crystal & system & theory & remark & result \\
\hline
zirconium-doped wurtzite Zn0.67Mg0.33O (4.17% of the cation sites) with 4.17% compensating cation vacancies & stress-free, one quasi-random Zn28Mg16Zr2O48 cell, uniform polarization reversal through the layered hexagonal structure & r²SCAN & not checked against measurements & ferroelectric switching energy barrier 23.6 meV per formula unit; energy of the switched state referenced to the as-built state, dopants staying on the same sites -2.7 meV per formula unit; spontaneous polarisation along c, taken as half the switched charge 66.1 μC/cm2 \\
Y- and H-doped o-ZrO2 (Pca2₁), Y on 3.12% of cation sites and H on 1.56% of anion sites & stress-free, one quasi-random Zr31YO63H cell, uniform polarization reversal with oxygen crossing the cation planes, through Pbcm & GGA-PBEsol & not checked against measurements & ferroelectric switching energy barrier 132.8 meV per formula unit; energy of the switched state referenced to the as-built state, dopants staying on the same sites -0.1 meV per formula unit; spontaneous polarisation along c, taken as half the switched charge 65.9 μC/cm2 \\
polar orthorhombic (Pca21) HfO2 with Sc on 12.5% of the cation sites and Mo on 6.25% of the cation sites & stress-free, one quasi-random Hf26Sc4Mo2O64 cell, uniform polarization reversal with oxygen crossing the cation planes, through Pbcm & HSE06 on r2SCAN+rVV10 geometries & not checked against measurements & ferroelectric switching energy barrier 205.5 meV per formula unit \\
Gd- and F-doped o-HfO2 (Pca2₁), Gd on 12.5% of cation sites and F on 6.25% of anion sites & stress-free, one quasi-random Hf28Gd4O60F4 cell, uniform polarization reversal with the polar and spacer layers swapping roles & HSE06 on r2SCAN+rVV10 geometries & not checked against measurements; may be too low, as this method's own top may lie elsewhere; another path to the same state is lower & ferroelectric switching energy barrier 72.1 meV per formula unit \\
polar orthorhombic (Pca21) ZrO2 with Gd on 12.5% of the cation sites and compensating vacancies on 3.12% of the O sites & (001) film at +2% biaxial strain, one quasi-random Zr28Gd4O62 cell, lowest unconstrained path found for polarization reversal in 32 formula units & r2SCAN+rVV10 & not checked against measurements; a more distorted form of the stress-free polar phase is lower & ferroelectric switching energy barrier 17.3 meV per formula unit \\
polar orthorhombic (Pca21) HfO2 with Y on 12.5% of the cation sites and compensating vacancies on 3.12% of the O sites & (001) film at 0% biaxial strain, one quasi-random Hf28Y4O62 cell, lowest unconstrained path found for polarization reversal in 32 formula units & r²SCAN & not checked against measurements; its saddle is one of uniform reversal & ferroelectric switching energy barrier 37.8 meV per formula unit \\
wurtzite ZnO containing 25 at.% cadmium relative to total cations & (0001) film at +1% biaxial strain, one quasi-random Zn36Cd12O48 cell, uniform polarization reversal through the layered hexagonal structure & HSE06 on r2SCAN+rVV10 geometries & not checked against measurements & ferroelectric switching energy barrier 217.2 meV per formula unit \\
wurtzite AlN with 8.33% Zn and 8.33% Hf on the cation sublattice & (0001) film at -3% biaxial strain, one quasi-random Al40Zn4Hf4N48 cell, lowest unconstrained path found for polarization reversal in 48 formula units & r2SCAN+rVV10 & not checked against measurements & ferroelectric switching energy barrier 97.2 meV per formula unit \\
polar orthorhombic (Pca21) ZrO2 with Al on 3.12% of the cation sites and V on 3.12% of the cation sites & stress-free, one quasi-random Zr30AlVO64 cell, lowest unconstrained path found for polarization reversal in 32 formula units & r²SCAN & not checked against measurements & ferroelectric switching energy barrier 7.6 meV per formula unit \\
polar orthorhombic (Pca21) HfO2 with Sc on 12.5% of the cation sites and compensating vacancies on 3.12% of the O sites & (001) film at 0% biaxial strain, one quasi-random Hf28Sc4O62 cell, uniform polarization reversal with oxygen crossing the cation planes, through Pbcm & GGA-PBEsol & not checked against measurements & ferroelectric switching energy barrier 154.8 meV per formula unit; energy of the switched state referenced to the as-built state, dopants staying on the same sites 6.9 meV per formula unit; spontaneous polarisation along c, taken as half the switched charge 69.8 μC/cm2 \\
scandium-doped wurtzite Zn0.67Mg0.33O (4.17% of the cation sites) with 2.08% compensating cation vacancies & stress-free, one quasi-random Zn29Mg16Sc2O48 cell, lowest unconstrained path found for polarization reversal in 48 formula units & HSE06 on r2SCAN+rVV10 geometries & not checked against measurements & ferroelectric switching energy barrier 35.8 meV per formula unit \\
wurtzite ZnO containing 8.33 at.% cadmium relative to total cations & (0001) film at +1% biaxial strain, one quasi-random Zn44Cd4O48 cell, lowest unconstrained path found for polarization reversal in 48 formula units & GGA-PBEsol & not checked against measurements & ferroelectric switching energy barrier 53.3 meV per formula unit \\